Calculated properties

Calculations on Cu2HgSnSe3Te (Cm) with HISS (remark: doubtful) yield a theoretical band gap of 0.76 eV.
Calculations on Sb2O2Te (I4/mmm) with rMS-RPBEl yield a V/N of 18.6 A^3/atom.
Calculations on HgZnSTe (I212121) (+1.5% uniaxial strain along [001]) with vdW-DF3-opt2 yield a strain-induced change in total energy of 0.522 meV/atom and a stress along the uniaxial loading direction (positive for tension) of 0.467 GPa.
With DFT-LDA, we obtain for TiRhCuGa (F-43m) (-2.4% biaxial strain in the (111) plane) a density of states within about 0.2 eV of the Fermi energy of 0.793 states/eV per atom and a mean Fermi speed of 2.795 10⁵ m/s.
Calculations on YCuS2 (P3m1) with DFT (r2SCAN) yield a frequency of the lowest Γ-point optical mode (negative values denote imaginary frequencies) of 84.54 cm-1.
Calculations on BaZnSi (P63/mmc) with HISS yield a theoretical band gap of 0.00 eV.
Calculations on zinc blende gallium(III) nitride (F-43m) (ε_biax = +1% in the (110) plane) with RS-DDH yield a theoretical band gap of 2.88 eV. In experiments on unstrained GaN (zincblende, F-43m), the band gap is 3.23 eV (298 K).
Calculations on CuNiSn (P42/mmc) with PET-OMat-S (machine-learned potential) yield an E_f of -0.09 eV atom⁻¹.
With r²SCAN+D3(BJ), we obtain for InGaAl4N6 (P3m1) a theoretical E_g (direct) of 1.759 eV.
With DFT (r2SCAN), we obtain for Hf6NiGa2 (P-62m) a theoretical band gap of 0.00 eV.
Calculations on Ba2AgAuO4 (C2/m) with PBE0+SOC yield a theoretical band gap of 2.80 eV.
With DFT (PBEsol), we obtain for Ga2Al3As5 (Cm) (-1.6% uniaxial strain along [100]) a strain-induced change in total energy of 2.252 meV/atom and a stress along the uniaxial loading direction (positive for tension) of -1.979 GPa.
With PET-MAD-S 1.6 (machine-learned potential), we obtain for OsIr3 (Cmmm) an E_f of 0.06 eV atom⁻¹.
Calculations on Na2LiNb3O6 (Cm) with LMBJ yield a directionally averaged hole effective mass (harmonic mean) of 0.962 mₑ.
With r²SCAN+rVV10, we obtain for WPtS3Se (P3m1) a theoretical band gap of 0.00 eV.
Calculations on Ta3TiV2N6 (P-6) with DFT (PBEsol) yield a B_0 of 295 GPa.